Calculated properties

Calculations on layered perovskite dirubidium manganese tetrafluoride with r2SCAN (remark: not the ground state) yield a lowest optical phonon at the zone centre (negative if imaginary) of 72.29 cm⁻¹.

Calculations on hexagonal ZnHf4InC2 (P-6m2) (lattice parameters set to MgHf4InC2 values) with PBEsol yield a density of states within about 0.2 eV of the Fermi level of 0.503 states/eV per atom.